Simulation summary

| formula | space group | system | functional | remark | result |
|---|---|---|---|---|---|
| C | Fd-3m | Cl on C's site, in its lowest form at each charge | HSE06 | the spin is unsure | transition level above the valence band top at a hydrostatic volume change of -1.5% (+1/0) 2.730 eV; transition level above the valence band top at a hydrostatic volume change of +1.5% (+1/0) 2.665 eV; transition level above the valence band top at -2% biaxial strain in the (001) plane in the most favourable orientation (+1/0) 2.677 eV; transition level above the valence band top at +2% biaxial strain in the (001) plane in the most favourable orientation (+1/0) 2.367 eV; transition level above the valence band top at -1% strain under uniaxial stress along [110] in the most favourable orientation (+1/0) 2.714 eV; transition level above the valence band top at +1% strain under uniaxial stress along [110] in the most favourable orientation (+1/0) 2.573 eV |
| sapphire (aluminum(III) oxide) | - | H–N complex (H_i–N_O), most favourable atomic arrangement for each defect charge | HSE06 | the pair may not be bound; not checked against measurements | transition level above the valence band top at a hydrostatic volume change of -1.5% (0/-2) 6.951 eV; transition level above the valence band top at a hydrostatic volume change of +1.5% (0/-2) 6.812 eV; transition level above the valence band top at -2% biaxial strain in the (001) plane (0/-2) 7.155 eV; transition level above the valence band top at +2% biaxial strain in the (001) plane (0/-2) 6.402 eV; transition level above the valence band top at -1% strain under uniaxial stress along [100] in the most favourable orientation (0/-2) 6.919 eV; transition level above the valence band top at +1% strain under uniaxial stress along [100] in the most favourable orientation (0/-2) 6.791 eV |
| β-Si3N4 | P63/m | P on Si's site next to P on Si's site, in its lowest form at each charge | HSE06 | not checked against measurements | transition level above the valence band top at a hydrostatic volume change of -1.5% (0/-2) 4.647 eV; transition level above the valence band top at a hydrostatic volume change of +1.5% (0/-2) 4.519 eV; transition level above the valence band top at -2% biaxial strain in the (001) plane (0/-2) 4.552 eV; transition level above the valence band top at +2% biaxial strain in the (001) plane (0/-2) 4.595 eV; transition level above the valence band top at -1% strain under uniaxial stress along [100] in the most favourable orientation (0/-2) 4.580 eV; transition level above the valence band top at +1% strain under uniaxial stress along [100] in the most favourable orientation (0/-2) 4.584 eV |
| cubic aluminium arsenide | - | Al vacancy defect (Vac_Al), most favourable atomic arrangement for each defect charge | HSE06 | the spin is unsure; not checked against measurements | transition level above the valence band top at a hydrostatic volume change of -1.5% (0/-1) 0.728 eV; transition level above the valence band top at a hydrostatic volume change of +1.5% (0/-1) 0.760 eV; transition level above the valence band top at +2% biaxial strain in the (001) plane in the most favourable orientation (0/-1) 0.591 eV; transition level above the valence band top at -1% strain under uniaxial stress along [110] in the most favourable orientation (0/-1) 0.670 eV; transition level above the valence band top at +1% strain under uniaxial stress along [110] in the most favourable orientation (0/-1) 0.684 eV |
| HfO2 | Pca21 | Mg on Hf's site next to N on O's site, in its lowest form at each charge | HSE06 | the supercell may bias an open shell's anisotropy; not checked against measurements | transition level above the valence band top at a hydrostatic volume change of -1.5% (+3/+2) 1.178 eV; transition level above the valence band top at a hydrostatic volume change of +1.5% (+3/+2) 1.338 eV; transition level above the valence band top at -2% biaxial strain in the (001) plane (+3/+2) 1.125 eV; transition level above the valence band top at +2% biaxial strain in the (001) plane (+3/+2) 1.370 eV; transition level above the valence band top at -1% strain under uniaxial stress along [100] (+3/+2) 1.211 eV; transition level above the valence band top at +1% strain under uniaxial stress along [100] (+3/+2) 1.306 eV |
| 4H-carborundum | P6_3mc | Os atom occupying a Si lattice site (Os_Si), most favourable atomic arrangement for each defect charge | HSE06 | not checked against measurements | transition level above the valence band top at a hydrostatic volume change of -1.5% (0/-1) 2.788 eV; transition level above the valence band top at a hydrostatic volume change of +1.5% (0/-1) 2.759 eV; transition level above the valence band top at -2% biaxial strain in the (001) plane (0/-1) 2.647 eV; transition level above the valence band top at +2% biaxial strain in the (001) plane (0/-1) 2.708 eV; transition level above the valence band top at -1% strain under uniaxial stress along [100] in the most favourable orientation (0/-1) 2.698 eV; transition level above the valence band top at +1% strain under uniaxial stress along [100] in the most favourable orientation (0/-1) 2.743 eV |
| diamond cubic elemental silicon | - | Ga–Ga complex (Ga_Si–Ga_Si), most favourable atomic arrangement for each defect charge | HSE06 | the pair may not be bound | transition level above the valence band top at a hydrostatic volume change of -1.5% (-1/-2) 0.903 eV; transition level above the valence band top at a hydrostatic volume change of +1.5% (-1/-2) 0.920 eV; transition level above the valence band top at -2% biaxial strain in the (001) plane in the most favourable orientation (-1/-2) 0.826 eV; transition level above the valence band top at +2% biaxial strain in the (001) plane in the most favourable orientation (-1/-2) 0.773 eV; transition level above the valence band top at -1% strain under uniaxial stress along [110] in the most favourable orientation (-1/-2) 0.864 eV; transition level above the valence band top at +1% strain under uniaxial stress along [110] in the most favourable orientation (-1/-2) 0.898 eV |
| wurtzite AlN | P63mc | Pt on Al's site, in its lowest form at each charge | HSE06 | a doubtful electronic state; not checked against measurements | transition level above the valence band top at a hydrostatic volume change of -1.5% (0/-1) 2.864 eV; transition level above the valence band top at a hydrostatic volume change of +1.5% (0/-1) 2.820 eV; transition level above the valence band top at +2% biaxial strain in the (001) plane (0/-1) 2.534 eV; transition level above the valence band top at -1% strain under uniaxial stress along [100] in the most favourable orientation (0/-1) 2.865 eV; transition level above the valence band top at +1% strain under uniaxial stress along [100] in the most favourable orientation (0/-1) 2.752 eV |
| BN | F-43m | C on B's site, in its lowest form at each charge | HSE06 | not checked against measurements | transition level above the valence band top at a hydrostatic volume change of -1.5% (+1/-1) 5.301 eV; transition level above the valence band top at a hydrostatic volume change of +1.5% (+1/-1) 5.124 eV; transition level above the valence band top at -2% biaxial strain in the (001) plane in the most favourable orientation (+1/-1) 5.224 eV; transition level above the valence band top at +2% biaxial strain in the (001) plane in the most favourable orientation (+1/-1) 4.809 eV; transition level above the valence band top at -1% strain under uniaxial stress along [110] in the most favourable orientation (+1/-1) 5.156 eV; transition level above the valence band top at +1% strain under uniaxial stress along [110] in the most favourable orientation (+1/-1) 5.087 eV |
| rock-salt magnesium monoxide | - | oxygen–magnesium divacancy (Vac_O–Vac_Mg), most favourable atomic arrangement for each defect charge | HSE06 | the supercell may bias an open shell's anisotropy; not checked against measurements | transition level above the valence band top at a hydrostatic volume change of -1.5% (-1/-2) 5.037 eV; transition level above the valence band top at a hydrostatic volume change of +1.5% (-1/-2) 4.945 eV; transition level above the valence band top at -2% biaxial strain in the (001) plane in the most favourable orientation (-1/-2) 5.027 eV; transition level above the valence band top at +2% biaxial strain in the (001) plane in the most favourable orientation (-1/-2) 4.900 eV; transition level above the valence band top at -1% strain under uniaxial stress along [110] in the most favourable orientation (-1/-2) 4.981 eV; transition level above the valence band top at +1% strain under uniaxial stress along [110] in the most favourable orientation (-1/-2) 4.934 eV |
| zinc-blende gallium monophosphide | F-43m | P self-interstitial (P_i), most favourable atomic arrangement for each defect charge | HSE06 | not checked against measurements | transition level above the valence band top at a hydrostatic volume change of -1.5% (+1/0) 1.181 eV; transition level above the valence band top at a hydrostatic volume change of +1.5% (+1/0) 1.204 eV; transition level above the valence band top at -1% strain under uniaxial stress along [110] in the most favourable orientation (+1/0) 1.153 eV; transition level above the valence band top at +1% strain under uniaxial stress along [110] in the most favourable orientation (+1/0) 1.164 eV |
| monoclinic ZrO2 | P21/c | Au on Zr's site, in its lowest form at each charge | HSE06 | not checked against measurements | transition level above the valence band top at a hydrostatic volume change of -1.5% (+1/-1) 1.429 eV; transition level above the valence band top at a hydrostatic volume change of +1.5% (+1/-1) 1.359 eV; transition level above the valence band top at -2% biaxial strain in the (001) plane (+1/-1) 1.740 eV; transition level above the valence band top at +2% biaxial strain in the (001) plane (+1/-1) 1.169 eV; transition level above the valence band top at -1% strain under uniaxial stress along [100] (+1/-1) 1.414 eV; transition level above the valence band top at +1% strain under uniaxial stress along [100] (+1/-1) 1.369 eV |
| α-quartz SiO2 | P3221 | Cu on Si's site, in its lowest form at each charge | HSE06 | the supercell may bias an open shell's anisotropy; not checked against measurements | transition level above the valence band top at a hydrostatic volume change of -1.5% (-1/-2) 4.343 eV; transition level above the valence band top at a hydrostatic volume change of +1.5% (-1/-2) 4.313 eV; transition level above the valence band top at -2% biaxial strain in the (001) plane (-1/-2) 4.348 eV; transition level above the valence band top at +2% biaxial strain in the (001) plane (-1/-2) 4.306 eV; transition level above the valence band top at -1% strain under uniaxial stress along [100] in the most favourable orientation (-1/-2) 4.330 eV; transition level above the valence band top at +1% strain under uniaxial stress along [100] in the most favourable orientation (-1/-2) 4.313 eV |
| InGaZnO4 | P2/m | Au on Ga's site, with its cations ordered, in its lowest form at each charge | HSE06 | the supercell may bias an open shell's anisotropy; not checked against measurements | transition level above the valence band top at a hydrostatic volume change of -1.5% (+1/0) 0.692 eV; transition level above the valence band top at a hydrostatic volume change of +1.5% (+1/0) 0.727 eV; transition level above the valence band top at -2% biaxial strain in the (001) plane (+1/0) 0.898 eV; transition level above the valence band top at +2% biaxial strain in the (001) plane (+1/0) 0.548 eV; transition level above the valence band top at -1% strain under uniaxial stress along [100] (+1/0) 0.735 eV; transition level above the valence band top at +1% strain under uniaxial stress along [100] (+1/0) 0.687 eV |
| rutile SnO2 | P42/mnm | vacancy of O next to a vacancy of Sn, in its lowest form at each charge | HSE06 | the supercell may bias an open shell's anisotropy; not checked against measurements | transition level above the valence band top at a hydrostatic volume change of -1.5% (-1/-2) 1.923 eV; transition level above the valence band top at a hydrostatic volume change of +1.5% (-1/-2) 1.897 eV; transition level above the valence band top at -2% biaxial strain in the (001) plane (-1/-2) 1.908 eV; transition level above the valence band top at +2% biaxial strain in the (001) plane (-1/-2) 1.921 eV; transition level above the valence band top at -1% strain under uniaxial stress along [100] in the most favourable orientation (-1/-2) 1.921 eV; transition level above the valence band top at +1% strain under uniaxial stress along [100] in the most favourable orientation (-1/-2) 1.927 eV |
| hexagonal gallium mononitride | - | Rh atom occupying a Ga lattice site (Rh_Ga), most favourable atomic arrangement for each defect charge | HSE06 | not checked against measurements | transition level above the valence band top at a hydrostatic volume change of -1.5% (+1/0) 1.470 eV; transition level above the valence band top at a hydrostatic volume change of +1.5% (+1/0) 1.435 eV; transition level above the valence band top at -2% biaxial strain in the (001) plane (+1/0) 1.471 eV; transition level above the valence band top at +2% biaxial strain in the (001) plane (+1/0) 1.283 eV; transition level above the valence band top at -1% strain under uniaxial stress along [100] in the most favourable orientation (+1/0) 1.452 eV; transition level above the valence band top at +1% strain under uniaxial stress along [100] in the most favourable orientation (+1/0) 1.450 eV |